PET-OMat-S (machine-learned potential) predicts that hexagonal In3YC3 in P63/mmc has a frequency of the lowest Γ-point optical mode (negative values denote imaginary frequencies) of 44.51 cm⁻¹.

r2SCAN+D3(BJ)-ATM gives C8H4N2Se2 in P21/c (at 1 GPa) an average volume per atom of 11.6 Å^3/atom.

PBEsol predicts that cubic SnSiO4 in F-43m has an average volume per atom of 22.4 Å^3/atom.

HSE06 predicts that rhombohedral Rh3Li2NaS6 in R-3 has a computed minimum direct band gap of 2.149 eV and a hole effective mass (harmonic mean over directions) of 1.466 mₑ.